Calculations on Cu substituting for Co in NiCoO2 (R-3m) (1 in 7) with DFT (LDA) (remark: doubtful: it includes the strain energy of another functional's geometry) yield a substitution energy of 1.90 eV.
With DFT-r2SCAN, we obtain for an Al dopant on a Si site (site 9 of 9) in triclinic SnSi3 (No. 1) (on 1 of 18 sublattice sites) (remark: doubtful: it includes the strain energy of another functional's geometry) a substitution energy of 0.34 eV.
With PET-OMat-S (machine-learned potential), we obtain for a B dopant on a C site (next to 3 Ti and 3 Zr) in rhombohedral TiZrCN (No. 160) (on 1 of 8 sublattice sites) a substitution energy of 0.97 eV.
Calculations on a Sn dopant on a Ga site (site 2 of 2) in orthorhombic InGa2Al2As5 (No. 44) (on 1 of 6 sublattice sites) with DFT-PBEsol (remark: doubtful: it includes the strain energy of another functional's geometry) yield a substitution energy of 1.23 eV.
With DFT (LDA), we obtain for F substituting for O (next to 1 Ir and 2 Pt) in IrPtO4 (Cmmm) (1 in 16) (remark: doubtful: it includes the strain energy of another functional's geometry) a substitution energy of 0.46 eV.
Calculations on a Cl dopant on a S site in tetragonal platinum(II) sulfide (1-in-16 doping, with -0.75% equibiaxial strain parallel to (001)) with SevenNet-0 (machine-learned potential) yield a substitution energy of 0.93 eV.
Calculations on a Sb dopant on a Sn site in tetragonal Si2GeSn (No. 115) (1-in-8 doping, with +0.75% equibiaxial strain parallel to (001)) with MACE-MPA-0 (machine-learned potential) yield a substitution energy of 0.19 eV.
Calculations on Sn substituting for Si in orthorhombic SiS2 (Ibam) (1 in 16) with r²SCAN+D3(BJ) yield a substitution energy of 1.46 eV.
Calculations on a Sb dopant on a Te site in trigonal HgZnSeTe (No. 156) (on 1 of 9 sublattice sites) with r²SCAN+rVV10 (remark: doubtful: it includes the strain energy of another functional's geometry) yield a substitution energy of 0.89 eV.
Calculations on a Fe dopant on a Ga site (site 1 of 2) in trigonal Ga2AlAs3 (No. 156) (on 1 of 8 sublattice sites) with DFT (LDA) (remark: doubtful: it includes the strain energy of another functional's geometry) yield a substitution energy of 2.22 eV.
Calculations on a Br dopant on a S site in tetragonal La2Sb2TeS (No. 129) (on 1 of 4 sublattice sites) with PET-OMat-S (machine-learned potential) yield a substitution energy of 0.30 eV.
With PET-OMat-S+D3(BJ) (machine-learned potential), we obtain for an In dopant on a Sn site in a sheet of ZrSn2S6 (on 1 of 6 sublattice sites) a substitution energy of 0.53 eV.
With DFT-r2SCAN, we obtain for P substituting for S in Hg2STe (R3m) (1 in 7) a substitution energy of 0.82 eV.
With rSCAN, we obtain for a S dopant on a Se site in rhombohedral BiSbSeTe2 (No. 160) (on 1 of 7 sublattice sites) (remark: doubtful: it includes the strain energy of another functional's geometry) a substitution energy of 0.05 eV.
Calculations on a Cl dopant on a S site (site 4 of 4) in monoclinic Sb4AsPS4 (No. 8) (on 1 of 12 sublattice sites) with SevenNet-l3i5+D3(BJ) (machine-learned potential) yield a substitution energy of -0.47 eV.
With SevenNet-0 (machine-learned potential), we obtain for a Hg dopant on a Ga site in trigonal ScInGaN3 (No. 156) (on 1 of 4 sublattice sites) a substitution energy of 3.47 eV.
With DFT-r2SCAN, we obtain for Nb substituting for Ti (site 1 of 3) in Ti3HfCN3 (R3m) (under +4.5% of biaxial strain in the (0001) plane, 1 in 12) (remark: doubtful: it includes the strain energy of another functional's geometry) a substitution energy of 1.34 eV.
With PET-OMAD-S+D3(BJ) (machine-learned potential), we obtain for I substituting for Se in TeSe (P3221) (under +1.6% of biaxial strain in the (0001) plane, 1 in 12) a substitution energy of -0.01 eV.
With DFT-PBEsol, we obtain for a Pt dopant on an Ir site in tetragonal LaIrSi3 (No. 107) (on 1 of 5 sublattice sites) a substitution energy of -0.04 eV.
Calculations on an In dopant on a Sn site in CdI2-type tin diselenide (on 1 of 9 sublattice sites) with SevenNet-l3i5+D3(BJ) (machine-learned potential) yield a substitution energy of 0.09 eV.
Calculations on a Cl dopant on a Se site (site 1 of 2) in monoclinic Na2Ga2Se3 (No. 12) (on 1 of 12 sublattice sites) with PET-OMat-S (machine-learned potential) yield a substitution energy of -0.28 eV.
With DFT-r2SCAN, we obtain for a Sn dopant on an In site in tetragonal InBSb2 (No. 115) (on 1 of 8 sublattice sites) a substitution energy of 0.84 eV.
Calculations on Pb substituting for In in InAlO3 (R32) (1 in 8) with RPBE (remark: doubtful: it includes the strain energy of another functional's geometry) yield a substitution energy of 2.62 eV.
Calculations on an As dopant on a S site (next to 3 Hf) in trigonal HfTiS2Se2 (No. 156) (on 1 of 8 sublattice sites) with DFT-PBE (remark: doubtful: it includes the strain energy of another functional's geometry) yield a substitution energy of 2.50 eV.
With PET-OMAD-S (machine-learned potential), we obtain for a Zn dopant on an In site (next to 3 As and 1 Sb) in trigonal InAlSbAs (No. 156) (on 1 of 9 sublattice sites) a substitution energy of 0.13 eV.
Calculations on an As dopant on a Si site (next to 1 Mo, 5 Si and 4 W) in orthorhombic W2MoSi6 (No. 71) (on 1 of 18 sublattice sites) with PET-OMat-S (machine-learned potential) yield a substitution energy of 1.15 eV.
With DFT-r2SCAN, we obtain for an As dopant on a Si site (site 2 of 2) in trigonal SnGe5Si2 (No. 156) (on 1 of 8 sublattice sites) (remark: doubtful: it includes the strain energy of another functional's geometry) a substitution energy of 0.32 eV.
With DFT-PBEsol, we obtain for a Cd dopant on an In site in rhombohedral InGaS3 (No. 155) (on 1 of 6 sublattice sites) a substitution energy of 1.28 eV.
Calculations on a P dopant on a Se site (6-fold site) in trigonal Bi2Se (No. 164) (on 1 of 12 sublattice sites) with DFT (LDA) yield a substitution energy of 1.39 eV.
With rSCAN, we obtain for Ge substituting for Sn in Cs2SnI6 (Fm-3m) (1 in 4) (remark: doubtful: it includes the strain energy of another functional's geometry) a substitution energy of 1.35 eV.
Calculations on In substituting for Mg (site 2 of 3) in MgZnO2 (Cm) (1 in 6) with DFT (LDA) (remark: doubtful: the cell isn't fully relaxed) yield a substitution energy of 3.35 eV.
With PET-OMat-S (machine-learned potential), we obtain for a Fe dopant on an Al site in cubic aluminum nitride (AlN) (No. 216) (on 1 of 27 sublattice sites) a substitution energy of 4.10 eV.